Calculated properties

Formula, Space group, Case, Method, Result
MoMn2, P63/mmc, "j: 1.0, double counting: fixed, bands: r2scan, kelvin: 600", r2SCAN+DMFT at 600 K with J = 1 eV and a fixed double counting, "DMFT magnetic-ion character of the band-edge states (lesser of the two edge values, 0 if there is no gap or a broad band defines it) 0.00 %"
TiV5Ga2, P-4m2, -, DFT (r2SCAN), formation energy -0.25 eV/atom
MnCo2Al4, R-3m, -, DFT (r2SCAN), shear modulus of elasticity 91 GPa; elastic modulus 226 GPa
CoNb2N3, P-62m, "double counting: fixed, bands: pbesol, kelvin: 600", "PBEsol+DMFT at 600 K with a fixed double counting, paramagnetic", "paramagnetic DMFT band gap 0.0 eV; DMFT mass renormalization 2.20; Sommerfeld coefficient γ per formula unit from DMFT 16.9 mJ/(mol K²); largest long-time local moment (z component, paramagnetic DMFT) 0.90 μ_B; maximum root-mean-square z component of the instantaneous local moment in DMFT 1.74 μ_B"
GaAlTeSe2, Cc, -, rev-vdW-DF2, density 4.70 g/cc; energy relative to competing phases 51 meV atom⁻¹
SrCa2In2N4, Cmmm, -, DFT (r2SCAN), largest atomic magnetic moment 0.34 μ_B; μ_0M 0.00 T; E(lowest non-FM order) − E(FM) -5 meV per magnetic atom
K3Mn5Al2TiO16, P1, -, hybrid DFT (HSE06), computed band-gap energy 2.39 eV
TiVMnC, I4mm, (211) surface, DFT (r2SCAN), E_surf 2.81 J/m2
NbPt3Si, Cmcm, -, DFT (r2SCAN), formation energy -0.61 eV/atom
SrCa2C3O, Pnma, -, DFT (r2SCAN), formation energy -0.99 eV/atom
Ni3TeO6 (trinickel tellurate), R3, -, r2SCAN+U, bulk modulus K 182 GPa
BaNi2TiO6, Cmc21, -, r2SCAN+U, mean atomic volume 12.4 Å³/atom